Computed values

## tetragonal InO2Sn [I4/mmm, tetragonal]
r2SCAN results
net magnetic moment: 0.0 μB/atom

## tetragonal Co2CsSe2 [I4/mmm, tetragonal]
PBEsol results
remark: the magnetic order is undecided
net magnetic moment: 0.3 μB/atom

## tetragonal BaIn6Sb2 [P4/mmm, tetragonal]
r2SCAN results
net magnetic moment: 0.0 μB/atom

## orthorhombic BaO4Y2 [Pnma, orthorhombic]
r2SCAN results
net magnetic moment: 0.0 μB/atom

## delafossite AgAlO2 [R-3m, rhombohedral]
HSE06 results
net magnetic moment: 0.0 μB/atom

## trigonal Ag5KSe [P-3, trigonal]
r2SCAN+rVV10 results
net magnetic moment: 0.0 μB/atom

## monoclinic BiLiO6Te2 [Pc, monoclinic]
r2SCAN results
net magnetic moment: 0.0 μB/atom

## NaBi(IO3)4 [P21212]
r2SCAN+rVV10 results
net magnetic moment: 0.0 μB/atom